Computed values

Sc2InGaO6 (R3) by GGA-PBEsol (remark: without LO-TO splitting) → maximum zone-center phonon frequency (no LO-TO splitting) 633 cm^-1
cubic ZnMg₃O₄ (Pm3̄m), pressure: 10 GPa by DFT-LDA (remark: without LO-TO splitting) → maximum zone-center phonon frequency (no LO-TO splitting) 571 cm^-1
rhombohedral B₂NP (R3m) by GGA-PBEsol (remark: without LO-TO splitting) → maximum zone-center phonon frequency (no LO-TO splitting) 989 cm^-1
AgAlTe2 (P-3m1), -1.5% biaxial strain in the (0001) plane by GGA-PBE (remark: without LO-TO splitting) → maximum zone-center phonon frequency (no LO-TO splitting) 268 cm^-1
trigonal Al₃PAsSb (P3m1), pressure: 6 GPa by PET-MAD-S 1.6 (machine-learned potential) (remark: without LO-TO splitting) → maximum zone-center phonon frequency (no LO-TO splitting) 454 cm^-1
cubic NiNbSi (F4̄3m), pressure: 6 GPa by GGA-PBEsol (remark: without LO-TO splitting) → maximum zone-center phonon frequency (no LO-TO splitting) 323 cm^-1
Ba2ZrTiO6 (P4/mmm) by GGA-PBEsol (remark: without LO-TO splitting) → maximum zone-center phonon frequency (no LO-TO splitting) 703 cm^-1
hexagonal SnAl (P6̄m2), under uniaxial strain of -4.5% in the [0001] direction, other dimensions fixed by GGA-PBE (remark: without LO-TO splitting) → maximum zone-center phonon frequency (no LO-TO splitting) 240 cm^-1